Ba₃Sb₂O₈ (R3̄m) was studied in DFT (r2SCAN) (remark: without LO-TO splitting), where its top zone-centre optical mode equals 773 1/cm. Within AFQMC, ordered Cd₀.₅Mg₀.₅S (P4/mmm) is found to have an E_coh of 3.350 eV atom⁻¹. MgHgBeS₃ (Imm2) was studied in HSEsol+SOC, where its lowest optical phonon frequency at Γ (imaginary shown as negative) equals 44.38 1/cm. Within DFT (r2SCAN), Al₇As₄Sb₃ (R3m) is found to have a harmonic mean of the directional hole effective masses of 0.295 m₀. Zr₂MoAu (Fm3̄m) (+2% biaxial strain in the (001) plane) was studied in hybrid DFT (HSE06), where its DOS near E_F (about ±0.2 eV) equals 0.738 states/eV per atom, its mean Fermi speed equals 4.073 10⁵ m/s, its energy difference ΔE with respect to the unstrained lattice equals 9.274 meV atom⁻¹ and its average in-plane normal stress (+ tensile, − compressive) equals 4.107 GPa. Within DFT (LDA), alpha-iron disilicide (+2% uniaxial strain along [001], other dimensions held) is found to have a lowest optical phonon frequency at Γ (imaginary shown as negative) of 228.6 1/cm. Within DFT (r2SCAN), Ru₂PtAl₃ (Cmmm) (remark: without LO-TO splitting) is found to have a top zone-centre optical mode of 353 1/cm. CrZrAs₂ (P3̄m1) was studied in DFT-PBEsol, where its net spin moment equals 0.00 μB/atom. Sr₂SF₂ (P3̄m1) was studied in AM05, where its electron effective mass equals 0.47 m₀. Within DFT (r2SCAN), Mg₃Zn₃S₂Te₄ (Cm) is found to have an electron effective mass of 0.20 m₀. orthorhombic CsPbBr3 (Pnma) was studied in DFT (LDA), where its calculated band-gap energy equals 2.66 eV. Within DFT (r2SCAN), BSi₂P (I4̄2d) (+2.4% uniaxial strain along [100], other dimensions held) is found to have a calculated band-gap energy of 0.49 eV. Within DFT-PBEsol, ordered TaNbGe₀.₅Si₀.₅ (P4mm) is found to have a formation energy per atom of -0.40 eV atom⁻¹. Within DFT (r2SCAN), V₅Ni (Cmmm) (at 6 GPa) is found to have a maximum first-shell Ni–neighbour separation r_max of 2.970 Å and a dilatation ΔV/V of -2.752 %. YLuCu₂Te₄ (P2/m) was studied in DFT-PBEsol (remark: without LO-TO splitting), where its top zone-centre optical mode equals 189 1/cm. La2Au4ZnCd3 (C222) was studied in OFR2 (remark: doubtful: it includes the strain energy of another functional's geometry), where its formation energy per atom equals -0.57 eV atom⁻¹. Within HISS, ordered Sn₀.₂Ge₀.₄Si₀.₄ (Imm2) is found to have a calculated band-gap energy of 0.77 eV. NaFeO₆Cl (P312) was studied in DFT (r2SCAN), where its harmonic mean of the directional hole effective masses equals 1.787 m₀ and its largest local magnetic moment (spin contribution) equals 1.678 μ_B. Within DFT (LDA), Cd₄Al (Immm) (on the lattice of Mg4Al) is found to have a DOS near E_F (about ±0.2 eV) of 0.346 states/eV per atom. NaAgGa2Te4 (I-4) was studied in GLLB-SC, where its calculated band-gap energy equals 1.50 eV. Ac₂YTl₃Te₆ (C2/m) (+2% biaxial strain in the (010) plane) was studied in r²SCAN+SOC, where its calculated minimum vertical band gap equals 1.747 eV. ordered CsSrP₀.₅As₀.₅ (P4mm) was studied in mTASK, where its calculated minimum vertical band gap equals 3.661 eV. Within MACE-MPA-0+D3(BJ) (machine-learned potential), Ca₄ZnO₅ (I4) is found to have a c44 of 69.53 GPa, a Hill-averaged Poisson ratio of 0.244, a polycrystalline longitudinal elastic wave velocity v_l of 7.191 km/s, a transverse wave speed c_T in a polycrystalline solid of 4.184 km/s and a θ_D from the mean sound velocity of 588.2 K. omega-phase columbium (-1.5% uniaxial strain along [1-100]) was studied in DFT (r2SCAN), where its lattice parameter along the a axis equals 4.839 Å, its lattice constant c equals 2.671 Å, its ρ equals 8.451 g/cm³, its mean nearest-neighbour distance equals 2.671 Å, its d_min(Nb–first shell) equals 2.671 Å and its maximum first-shell Nb–neighbour separation r_max equals 3.125 Å. In the lab, unstrained Nb (bc cubic, Im-3m) shows a density of 8.57 g/cm³ (293 K).